First-principles data

At the r2SCAN+rVV10 level, the etch step *AsH + HF(g) → F (on 1 Ga) + *AsH-H (HF splitting its H-F bond; once the site has reacted with 1 HF) on clean GaAs(110) surface (1.35 nm² slab model) shows a new As-H bond length in the product of 1.52 Å.